Computed values

Crystal; Space group; Case; Method; Result
α-GeSe; Pnma; interstitial Ru; HSE; "distance from the Ru atom to its nearest neighbour, Ge (charge +2) 2.36 Å; distance from the Ru atom to its nearest neighbour, Ge (charge 0) 2.38 Å; distance from the Ru atom to its nearest neighbour, Ge (charge -1) 2.36 Å; distance from the Ru atom to its nearest neighbour, Ge (charge -2) 2.36 Å"
germanium-I; -; ruthenium in an interstitial position; r²SCAN; distance from the Ru atom to its nearest neighbour, Ge (charge -1) 2.46 Å
rhombohedral germanium monotelluride; -; ruthenium in an interstitial position; DD-RSH-CAM; "distance from the Ru atom to its nearest neighbour, Ge (charge 0) 2.54 Å; distance from the Ru atom to its nearest neighbour, Ge (charge -1) 2.48 Å; distance from the Ru atom to its nearest neighbour, Ge (charge -2) 2.43 Å"